{"compound": "gaseous Zr2(NMe2)6I2", "system": "from the crystal with space group P-1, 2 formula units per primitive cell", "method": "rev-vdW-DF2", "dipole moment [D]": 0.01, "mean Zr-I bond length [Å]": 2.864, "mean Zr-N bond length [Å]": 2.169, "mean bridged Zr-Zr distance [Å]": 3.466}